Calculated properties

Compound; Space group; System; Theory; Remark; Result
monoclinic HfO2; P21/c; Sr–H defect pair (Sr_Hf–H_i), charge 0, spin 1/2, about C1 symmetry, nucleus: O with 2 Hf at 2.03 to 2.10 Å, 1 O at 2.08 Å and 1 Sr at 2.36 Å, with the most spin; DD-PBE0 on HSE06 geometries; this charge is never the stable one; "isotropic hyperfine parameter a for ¹⁷O -52.4 MHz; ¹⁷O anisotropic hfi parameter (A∥ − a)/2 -89.9 MHz; ¹⁷O quadrupole coupling constant -8.99 MHz; spin-up minus spin-down electron count in the atom's Voronoi cell 0.551 electrons"
reaction Ru(chd)(CO)3* → Ru(chd)(CO)2* + CO* on Ru(10-15) precovered with 1.2 chd per nm²; -; 1.69 nm² cell, chd: 1,3-cyclohexadiene; optB88-vdW//rev-vdW-DF2; "the same calculation in rev-vdW-DF2 missed its lab check on clean surfaces' barriers; an adsorbed state may be short-lived"; activation energy (Ea) relative to the adsorbed reactant state 0.26 eV
cubic diamond (C); -; Mg–H defect pair (Mg_C–H_i), charge +1, spin 1, about C3v symmetry, nucleus: C with 4 C at 1.50 to 1.55 Å, 2.34 Å from the atom with the most spin, mean of 3 alike; HSE06; -; "smallest-magnitude principal value of the ¹³C hyperfine tensor 5.89 MHz; intermediate-magnitude principal value of the ¹³C hyperfine tensor 6.08 MHz; ¹³C hyperfine tensor eigenvalue with the largest absolute value 11.5 MHz; core-polarization contribution to the ¹³C isotropic hyperfine coupling constant -1.71 MHz"
crystalline Si3Ge (P-4m2) with 7.5×10²⁰ cm⁻³ of Zn impurities at 6.25% Ge-site occupancy; -; ordered alloy, periodic dopants in charge state q = 0, undoped lattice parameters from r2SCAN, w/o SOC; LAK on r2SCAN geometries; the same calculation in HSE06 missed its lab check; "calculated band gap change of the undoped host at the same hole concentration in a jellium background 0.030 eV; optical effective mass m*_opt of the dopant-free host with as many holes and a uniform neutralizing background 0.391 m0; unscreened plasma energy of the pristine host with as many holes and a uniform compensating background charge 2.30 eV"
gas-phase formation of Pt(CH3)I(CO)2 and CH4 from Pt(CH3)2(CO)2 and HI by protonolysis; -; -; PBE0-D3(BJ)//ωB97X-D3(BJ); the same calculation in ωB97M-V missed its lab check on transition metals' reaction enthalpies; 298 K reaction enthalpy -135.0 kJ mol⁻¹
monoclinic ZrO2; P21/c; Pb substituting for Zr, total magnetic moment 1 μB for q = +1 and 0 μB for q = 0; HSE06; "the host also self-traps holes; from an extrapolated curve; such barriers missed their lab check, and real ones can be far lower"; "classical hole capture barrier at charge 0 from the configuration coordinate diagram 0.14 eV; Marcus barrier height for hole trapping at the defect with charge 0 0.17 eV"
surface of dried amorphous SiO2, with exposed Si atoms under strain and 1.4 free OH per square nanometre; -; "C atom (bonded to H, 2 C and Mg; C-C 1.42 Å, C-Mg 2.33 Å; one of 5 alike) of intact adsorbed MgCp2, at a coverage of 0.69/nm²"; HSE06 ΔSCF on r2SCAN+rVV10 geometries; "not checked against measurements; one small patch, and a learned potential made the glass; the surface is metastable, as it has a lower form; partly dissociated, with a bond stretched by over 18%; at best metastable, as a reacted form is lower"; C 1s BE shift from Cp2Mg vapor (reference atom: C bonded to H, 2 C and Mg) 0.34 eV
zincblende ZnS; -; S on the Zn site, charge +2, Cs symmetry, local vibrational mode: the highest of 3 found about its light atoms, mainly a stretch of S-S; r2SCAN; "the structure may be metastable in r2SCAN; the ground state's spin is unsure; the defect has a further local mode, which wasn't calculated"; "harmonic frequency 532 1/cm; harmonic vibrational frequency (64-site supercell, single k-point) 532 1/cm; harmonic frequency with ³⁴S substituted for the defect's ³²S 524 1/cm; harmonic wavenumber (³⁴S in place of ³²S at an S 1.98 Å from the defect's S) 524 cm-1"
bare Ta(110); -; "C atom (in C2H5Al; bonded to 3 H and Al) of reacted AlMe3 (split into C2H5Al (on Ta), H (on Ta) and CH3 (on Ta)), coverage 0.81 per nm²"; PBEsol ΔSCF on r2SCAN+rVV10 geometries; "its lab check passed, but had no case like this; other products may be lower; a charge-transfer final state, so the main line may lie higher"; C 1s core-level binding energy relative to EF (calibrated against one experimental peak) 283.64 eV
Nb1 Si2; P6222; C40, tension ∥ [2-1-10], all other σij = 0; PBEsol; not checked against measurements; engineering tensile strain at peak stress 20 %
isolated Ir adatom at a close-packed step edge of V(110); -; -; transition-state theory on r2SCAN+rVV10 with PBEsol's prefactor; "this method missed its lab check on barriers; the program warned about an electronic state"; "k_edge per path for hopping along the step foot (T = 25 °C) 1800 s⁻¹; k_edge per path for hopping along the step foot (T = 100 °C) 110000 s⁻¹; k_edge per path for hopping along the step foot (T = 250 °C) 1.3e+07 s⁻¹; k_edge per path for hopping along the step foot (T = 400 °C) 1.9e+08 s⁻¹"
Se2 W1; -; W primary knock-on atom (PKA), 2H phase, Se coordination 6, 150 atoms, 0 K, r2SCAN+rVV10 a and c, Miller-Bravais recoil direction [0.69 0.31 -1 -0.51], 31° from the nearest bond, impact parameter 1.3 Å relative to the Se atom 2.2 Å ahead, one trajectory, recoil energy 27.1 eV; r2SCAN molecular dynamics; -; "recoil atom kinetic energy after 9.44 fs 23.96 eV; recoil atom kinetic energy after 14.01 fs 20.32 eV; recoil atom kinetic energy after 19.03 fs 15.63 eV; recoil atom kinetic energy after 28.01 fs 9.75 eV; recoil atom kinetic energy after 43.05 fs 6.76 eV; recoil atom kinetic energy after 62.54 fs 5.62 eV"
Bi1 Sb1 Te3; P2/m; Ga substituting for Bi, chemically ordered alloy; G₀W₀@r2SCAN + r2SCAN+rVV10 relaxation energies; "an unsure finite-size correction; spin-orbit coupling matters here, and is left out; a charge may not be stable; a lower state may be missing; not converged with the cell's size; not checked against measurements"; E(−/2−) - E_VBM 0.37 eV
Ni3 Si1; Pm-3m; Br at a vacancy trap on the Ni sublattice, Br with 11 Ni and 1 Si neighbors, one Si leaving its site to form the antisite Si_Ni; PBEsol on rescaled r2SCAN geometries; "not checked against measurements; the small cell strains the interstitial, raising its energy"; "interstitial Br–vacancy binding energy without zero-point correction (positive = attractive) 4.68 eV; energy released when the vacancy captures an interstitial Br atom (positive if exothermic, with r²SCAN zero-point correction) 4.69 eV"
the aqueous cleavage of the Ga-As bond of Ga(OH)2(H2O)-AsH2 (a cluster model of GaAs) by HF; -; 4 further explicit waters, etchant at 1 mol/L, a path on which the metal first binds the new group; ωB97M-V/SMD//B3LYP-D4; "this method missed its lab check; includes the metal's uptake of water; the metal may hold too few waters"; "G_rel of the reactant complex (RC) at 25 °C, with the infinitely separated reactants set to zero -7.4 kJ mol⁻¹; Gibbs free energy change at 25 °C from the separated reactants to transition state 1 (Ga-F bond-forming step) 23.1 kJ mol⁻¹; free energy of intermediate 1 (bond not yet cleaved, new ligand other than water bound to the metal) at 25 °C with respect to the separated reactants -31.1 kJ mol⁻¹; ΔG of TS2 vs. separated reactants (H transfer, 25 °C) 50.5 kJ mol⁻¹; Gibbs free energy of the second intermediate (bond intact, new non-water ligand on the metal) relative to the separated reactants at 25 °C 0.8 kJ mol⁻¹; Gibbs free energy of the product complex relative to the separated reactants at 25 °C -15.0 kJ mol⁻¹"
gaseous V(OH); -; name: hydroxovanadium; binary-encounter-Bethe (BEB) theory on G0W0 levels//ωB97X-D3(BJ); not checked against measurements; "peak value of the total electron ionisation cross-section Q_ion 7.22 Å²; electron energy E_max at peak ionization cross section 78 eV"